- amorphous InGaZnO4 (cooled at 3 K/ps), O atom (bonded to 1 In, 1 Ga and 1 Zn; 3.72 Å from the defect) at an O vacancy holding two H (charge +2; as one H on metal and a hydroxyl; the missing O was bonded to 1 In, 1 Ga and 2 Zn; nearest metals Ga at 1.9 Å, Zn at 2.1 Å, Zn at 2.5 Å, In at 2.6 Å and Ga at 3.5 Å): LAK on r2SCAN geometries (remark: such values missed their lab check; a learned potential made the glass; includes a lasting rearrangement of the glass) C_Q (e²qQ/h) of ¹⁷O 4.05 MHz